First-principles data

AgPtZr4 (#123) was studied in MS-PBEl, where its calculated Eg equals 0.0 eV.

The (11-20) surface of Ag3Cu2Al2 (R3m) (4.2 Å film) was studied in DFT-PBEsol, where its E_vac − EF equals 4.5 eV.